Computed values

compound, space group, case, theory, remark, result
Ba2BeAs2, Cmc21, -, PET-MAD-S 1.6 (machine-learned potential), -, K0 37 GPa
Sr2TeI2, P-3m1, +1% biaxial strain in the (0001) plane, LDA, -, energy difference ΔE with respect to the unstrained lattice 0.717 meV/atom; mean in-plane stress σ∥ (positive = tensile) 0.347 GPa
Cd2Mg2STe3, Amm2, -, PBEsol, doubtful, static dielectric constant 9.6
ZrSi2CGe2, Imm2, +3% biaxial strain in the (100) plane, PBEsol, -, lowest zone-centre optic mode frequency (negative when imaginary) 49.03 cm⁻¹
Sc2SnP, Cmcm, -, PET-OMat-S (machine-learned potential), -, Voigt–Reuss–Hill shear modulus 40.13 GPa; modulus of elasticity (Hill average) 103.1 GPa; Voigt-Reuss-Hill Poisson ratio ν_VRH 0.284; longitudinal sound velocity vl (polycrystalline) 5.375 km/s; polycrystalline transverse sound velocity 2.950 km/s; Debye temperature from elastic constants 351.7 K
Sr2Rh3Zn, R-3m, -, PBEsol, -, volume per atom 18.6 Å³/atom
NaLa2NbO6, R3, -, HSE06, -, calculated VBM–CBM gap 5.34 eV
BaCaZnTe3, Cmcm, -, vdW-DF-cx, -, CBM effective mass 0.36 m0
Fe2Ni2Al, R-3m, -, LDA, -, average DOS within approximately ±0.2 eV of the Fermi level 1.127 states/eV per atom; spin polarization around the Fermi energy -55.62 %; largest on-site spin moment 2.308 μB
Mo3In, Cmmm, on the lattice of Nb3In, MS-PBEl, -, average DOS within approximately ±0.2 eV of the Fermi level 0.715 states/eV per atom; average vF 4.606 10⁵ m/s
Ba4N2ClI, R-3m, -, r²SCAN, -, CBM effective mass 0.58 m0
Pb3Sn2S4Se, R3m, -0.8% biaxial strain in the (0001) plane, LDA, -, volume per atom 24.2 Å³/atom